DFT results

Formula & Space group & Case & Theory & Remark & Result \\
\hline
bare (010) β-Ga2O3 & - & surface O atom (bonded to 2 Ga, and to Mo of the adsorbate; 0.2 Å below the adsorbate-free surface's top heavy atom) beside reacted MoF6 (split into F4Mo (on Ga and O) and 2 × F (on Ga)), at a coverage of 0.73/nm² & r2SCAN on r2SCAN+rVV10 geometries & the surface is metastable, as it has a lower form; other products may be lower & Bader charge of O (ground state) -1.05 e \\
clean GaAs(110) & - & reaction InMe3 → InMe2* + Me* (dissociative adsorption), periodic surface cell, 1.35 nm² & r2SCAN+rVV10 & - & length of the new In-As bond in the product 2.64 Å; length of the new C-Ga bond in the product 1.97 Å \\
Mo1 P1 & P-6m2 & isolated 3.02 nm thick (0001) slab, conduction along [11-20] at 300 K, ordered array of 5.5 fluorine adatoms per nm² on the upper face of 19 atomic layers ending in molybdenum on both sides & PBEsol + non-self-consistent spin-orbit coupling on rescaled r2SCAN geometries & not checked against measurements & ballistic conductance per width 21.8 G₀/nm; ballistic conductance per cross-sectional area 0.563 ×10¹⁵ S/m²; ratio to the bulk's ballistic conductance per area 0.898; ratio to the bulk's conductivity (at the same constant relaxation time) 0.567; ratio to the clean film's ballistic conductance (along the same crystal direction) 0.914 \\
amorphous In-Ga-O with In:Ga = 1:5 & - & Ga atom (bonded to 4 O; 2.86 Å from the defect) at interstitial H (charge +1; as a hydroxyl; nearest metals Ga at 2.3 Å, In at 2.4 Å, Ga at 2.5 Å, In at 2.7 Å and Ga at 2.8 Å) & DFT-r2SCAN & such values missed their lab check; a learned potential made the glass & quadrupole coupling C_Q of ⁷¹Ga -16.5 MHz; field-gradient asymmetry η 0.22 \\